Calculated properties

Compound & Symmetry & Functional & Computed VBM–CBM gap [eV] \\
\hline
Ag$_9$GaSe$_6$ & P2$_1$3 & DFT (r2SCAN) & 0.2 \\